DFT results

When KCN (Pmmn) is calculated with rVV10, the average volume per atom is 21.8 Å³/atom.